Calculated properties

Task: estimate the r2SCAN+rVV10 result for Pb(111) on TaN-ended TaN(10−11) (tungsten carbide structure).
Answer: separation work 1.47 J m-2, work of adhesion (limited to the metal's work of cohesion) 0.93 J m-2, contact angle 0 degrees and interface distance d_int 2.52 Å

Q: What does r2SCAN+rVV10 give for TaN(11-20) [P-6m2] on a B(10-11) substrate (remark: this method failed a lab check: work of separation)?
A: The ideal work of separation (W_sep) is 4.00 J m-2.

Task: estimate the r2SCAN+rVV10 result for two-layer ThSe3 (remark: this method failed a lab check: work of separation).
Answer: work of adhesion (W_ad) 0.278 J m-2

Task: estimate the r2SCAN+rVV10 result for Y2MoO6(010) on a HfO2(010) [Pbca] substrate.
Answer: ideal work of separation (W_sep) 3.18 J m-2, shortest film–substrate distance 1.98 Å and interface dipole potential -0.37 eV

Task: estimate the r2SCAN+rVV10 result for LaRu2(111) on a NbIr(110) substrate.
Answer: ideal work of separation (W_sep) 3.49 J m-2, shortest film–substrate distance 2.45 Å and Φ(film) − Φ(substrate) -1.70 eV

Q: What does r2SCAN+rVV10 give for the ruthenium diboride-structured OsB2(210)–Pt3Sn(111) interface?
A: The separation work is 3.18 J m-2, the work of adhesion (limited to the metal's work of cohesion) is 3.18 J m-2 and the interface distance d_int is 1.30 Å.

Q: What does r2SCAN+rVV10 give for CoSi(100) on an In(001) substrate?
A: The ideal work of separation (W_sep) is 1.93 J m-2, the shortest film–substrate distance is 2.60 Å and the Φ(film) − Φ(substrate) is 0.60 eV.

Task: estimate the r2SCAN+rVV10 result for the B-terminated aluminium diboride-structured MgB2(0001)–Cu(001) interface.
Answer: separation work 4.06 J m-2, work of adhesion (limited to the metal's work of cohesion) 4.04 J m-2, contact angle 0 degrees and interface distance d_int 1.71 Å

Task: estimate the r2SCAN+rVV10 result for Ga(001) on a Ca3Ti2O7(100) substrate (remark: this method failed a lab check: work of separation).
Answer: ideal work of separation (W_sep) 0.90 J m-2

Task: estimate the r2SCAN+rVV10 result for PbTi3O7(100) on a LiI(110) substrate.
Answer: ideal work of separation (W_sep) 0.39 J m-2, shortest film–substrate distance 1.86 Å and interface dipole potential -0.87 eV

Task: estimate the r2SCAN+rVV10 result for Cr3C(010) on a Pt2B(0001) substrate.
Answer: ideal work of separation (W_sep) 5.25 J m-2, shortest film–substrate distance 2.53 Å and Φ(film) − Φ(substrate) -0.66 eV

Q: What does r2SCAN+rVV10 give for Ca2Ge(100) on a WSe2(0001) substrate?
A: The ideal work of separation (W_sep) is 0.58 J m-2, the shortest film–substrate distance is 2.93 Å and the interface dipole potential is -1.48 eV.

Q: What does r2SCAN+rVV10 give for PtIn2(111) on a MgAg(111) substrate?
A: The ideal work of separation (W_sep) is 2.29 J m-2, the shortest film–substrate distance is 2.77 Å and the Φ(film) − Φ(substrate) is 0.24 eV.

Q: What does r2SCAN+rVV10 give for LaRh(010) on a hexagonal BN(0001) substrate (remark: this method failed a lab check: work of separation)?
A: The ideal work of separation (W_sep) is 0.40 J m-2.

Q: What does r2SCAN+rVV10 give for Be2C(111) on a Ge2Sb2Te5(0001) substrate?
A: The ideal work of separation (W_sep) is 0.38 J m-2, the shortest film–substrate distance is 2.82 Å and the interface dipole potential is -0.42 eV.

Q: What does r2SCAN+rVV10 give for MnAs(10-10) on a Ca2SnO4(101) substrate (remark: this method failed a lab check: work of separation)?
A: The ideal work of separation (W_sep) is 0.82 J m-2.

Q: What does r2SCAN+rVV10 give for AuSn(10-10) on a ZrSi2(021) substrate?
A: The ideal work of separation (W_sep) is 1.60 J m-2, the shortest film–substrate distance is 2.40 Å and the Φ(film) − Φ(substrate) is -0.55 eV.

Q: What does r2SCAN+rVV10 give for the Ta-terminated ε-Fe2N-structured Ta2N(0001)–AgMg(110) interface?
A: The separation work is 3.07 J m-2, the work of adhesion (limited to the metal's work of cohesion) is 2.18 J m-2, the contact angle is 0 degrees and the interface distance d_int is 2.43 Å.

Task: estimate the r2SCAN+rVV10 result for BaZnOS(010) on an OsAl2(001) substrate.
Answer: ideal work of separation (W_sep) 1.07 J m-2, shortest film–substrate distance 2.36 Å and interface dipole potential 0.20 eV

Task: estimate the r2SCAN+rVV10 result for Nb(110) on BeAl2O4(101) (olivine structure) (remark: this method failed a lab check: a work of adhesion's change between two substrates).
Answer: separation work 1.90 J m-2, work of adhesion (limited to the metal's work of cohesion) 1.90 J m-2 and contact angle 104 degrees

Q: What does r2SCAN+rVV10 give for Pm-3m NbIr3(111) on R-3m Bi4Se3(0001)?
A: The ideal work of separation (W_sep) is 1.89 J m-2, the shortest film–substrate distance is 2.64 Å and the Φ(film) − Φ(substrate) is 0.84 eV.

Q: What does r2SCAN+rVV10 give for Ir3Si(001) on a Nb(100) substrate?
A: The ideal work of separation (W_sep) is 5.62 J m-2, the shortest film–substrate distance is 2.61 Å and the Φ(film) − Φ(substrate) is 1.71 eV.

Task: estimate the r2SCAN+rVV10 result for Pd(111) on GaN(11−20) (wurtzite structure) (remark: this method failed its lab check).
Answer: separation work 2.24 J m-2, work of adhesion (limited to the metal's work of cohesion) 2.24 J m-2 and contact angle 79 degrees

Q: What does r2SCAN+rVV10 give for BP(111)B on an UN2(111) substrate?
A: The ideal work of separation (W_sep) is 1.78 J m-2, the shortest film–substrate distance is 1.66 Å and the interface dipole potential is 0.65 eV.

Q: What does r2SCAN+rVV10 give for the B-terminated aluminium diboride-structured ZrB2(0001)–Y(0001) interface?
A: The separation work is 5.40 J m-2, the work of adhesion (limited to the metal's work of cohesion) is 2.42 J m-2, the contact angle is 0 degrees and the interface distance d_int is 1.88 Å.

Task: estimate the r2SCAN+rVV10 result for R3m InGaZnO4(11-20) on P-3m1 Mg3Sb2(10-11).
Answer: ideal work of separation (W_sep) 1.54 J m-2, shortest film–substrate distance 1.95 Å and interface dipole potential 0.38 eV

Q: What does r2SCAN+rVV10 give for R-3m Bi(01-12) on Fm-3m YN(100) (remark: this method failed a lab check: work of separation)?
A: The ideal work of separation (W_sep) is 0.64 J m-2.

Q: What does r2SCAN+rVV10 give for C2/c SrAl4O7(100) on R-3m Sr3P2O8(0001)?
A: The ideal work of separation (W_sep) is 1.10 J m-2, the shortest film–substrate distance is 2.37 Å and the interface dipole potential is 1.02 eV.

Q: What does r2SCAN+rVV10 give for NiO(100) on a monoclinic Al2O3(100) substrate?
A: The ideal work of separation (W_sep) is 2.19 J m-2, the shortest film–substrate distance is 1.93 Å and the interface dipole potential is -0.48 eV.

Q: What does r2SCAN+rVV10 give for the antifluorite-structured Li2O(111)–NiAl(110) interface (remark: this method failed a lab check: a work of adhesion's change between two substrates)?
A: The separation work is 0.51 J m-2, the work of adhesion (limited to the metal's work of cohesion) is 0.51 J m-2 and the contact angle is 138 degrees.

Q: What does r2SCAN+rVV10 give for KNdS2(10-14) on a Ba3In2O6(001) substrate?
A: The ideal work of separation (W_sep) is 1.28 J m-2, the shortest film–substrate distance is 2.36 Å and the interface dipole potential is 1.63 eV.

Task: estimate the r2SCAN+rVV10 result for TaBO4(110) on a BaO(100) substrate.
Answer: ideal work of separation (W_sep) 0.33 J m-2, shortest film–substrate distance 2.93 Å and interface dipole potential 1.27 eV